Task: estimate the r²SCAN result for TaVS6 (Pm).
Answer: bulk modulus 38 GPa